Computed values

Crystal  Case  Functional  Result
HfCp(NMe2)3 adsorbed on bare Ta(110)  coverage 0.81 per nm², intact  vdW-DF2  shortest bond from adsorbate N to surface Ta 2.34 Å
(CH$_{3}$)$_{3}$CN* on the N-terminated ε-TaN(10$\bar{1}$1) surface  -  rev-vdW-DF2  shortest bond from adsorbate N to surface Ta 2.10 Å; longest C-C bond length within the adsorbate 1.54 Å; C-N bond length within the adsorbate 1.49 Å